[r²SCAN+rVV10] silver(111)/1L-WSe2: unrelaxed work of separation = 0.624 J/m², spacing = 2.848 Å, work function of the contact = 4.564 eV, change of vacuum level on adding the sheet = -0.547 eV
[r²SCAN+rVV10] osmium(0001)/1L-α-In2Se3 (octahedral indium down) (remark: the sheet didn't stay whole): unrelaxed work of separation = 2.359 J/m², spacing = 2.207 Å, work function of the contact = 5.511 eV, change of vacuum level on adding the sheet = -1.270 eV